Computed values

## OH-terminated amorphous SiO2 (4.1 OH nm⁻²), reaction O-H* + Mo(PhEt)2 → O-Mo(PhEt)(PhEt·H)* (Mo(PhEt)2 = bis(ethylbenzene)molybdenum) at a full inhibitor layer of (dimethylamino)trimethylsilane (bound by SiMe3(NMe2) + H* → SiC3H9* + C2H7N; 2.8 per nm²), cell footprint 1.45 nm²
rev-vdW-DF2//r²SCAN+rVV10 results
remark: not checked against measurements; a spectator ligand has slipped on or left its metal; an unconfirmed saddle; one patch of a glass that a learned potential made; the slab has a lower form
apparent barrier (transition state vs. separated reactants): 3.02 eV
surface reaction barrier starting from the adsorbed state: 3.64 eV
transition-state destabilization by the inhibitor (positive if raised), inhibited minus uninhibited surface at their respective best sites: 3.07 eV

## pristine Ru(0001), reaction Ru(tmm)(CO)3 → Ru(tmm)(CO)2* + CO* (Ru(tmm)(CO)3 = tricarbonyl(trimethylenemethane)ruthenium) at a full inhibitor layer of butylamine (bound by BuNH2 → C4H10N* + ½ H2; 2.5 per nm²), cell footprint 1.57 nm²
optB88-vdW//r²SCAN+rVV10 results
remark: not checked against measurements; from a constrained structure, not a true saddle; the inhibitors move aside, over an unknown barrier; the top may be a constrained point on the way into the layer
apparent barrier (transition state vs. separated reactants): 0.51 eV
transition-state destabilization by the inhibitor (positive if raised), inhibited minus uninhibited surface at their respective best sites: 3.66 eV

## a-Si3N4 with an areal density of 4.3 per nm² for NH2 and 4.3 per nm² for NH, reaction N-H* + MoCl5 → N-MoCl4* + HCl at a full inhibitor layer of benzoic acid (bound by PhCOOH + NH2* → C7H5O2* + NH3; 4.3 per nm²), less one molecule per cell,, cell footprint 1.16 nm²
r²SCAN+rVV10 results
remark: not checked against measurements; its edge-sharing tetrahedra may be unusually reactive; one patch of a glass that a learned potential made; the slab has a lower form
apparent barrier (transition state vs. separated reactants): 1.32 eV
surface reaction barrier starting from the adsorbed state: 2.00 eV
transition-state destabilization by the inhibitor (positive if raised), inhibited minus uninhibited surface at their respective best sites: 2.31 eV
reaction energy from the separated reactants to the adsorbed products: 0.88 eV
ΔE_rxn (separated reactants → separated products): 0.07 eV

## OH-terminated amorphous Al2O3 (7.2 OH nm⁻²), reaction Ru(tmm)(CO)3 → Ru(tmm)(CO)2* + CO (Ru(tmm)(CO)3 = tricarbonyl(trimethylenemethane)ruthenium) at a full inhibitor layer of (dimethylamino)trimethylsilane (bound by SiMe3(NMe2) + H* → SiC3H9* + C2H7N; 2.7 per nm²), cell footprint 1.11 nm²
optB88-vdW//r²SCAN+rVV10 results
remark: not checked against measurements; a higher saddle may lie on the way; from a constrained structure, not a true saddle; one patch of a glass that a learned potential made; the slab has a lower form
apparent barrier (transition state vs. separated reactants): 2.42 eV
surface reaction barrier starting from the adsorbed state: 3.28 eV
transition-state destabilization by the inhibitor (positive if raised), inhibited minus uninhibited surface at their respective best sites: 1.85 eV